Calculated properties

crystal & space group & system & functional & remark & theoretical minimum direct band gap [eV] \\
\hline
PbO2 & Pnma, orthorhombic & (100) face, 16.3 Å film & DFT-r2SCAN & doubtful: the gap is so narrow that the bands may be crossed or inverted & 0.315 \\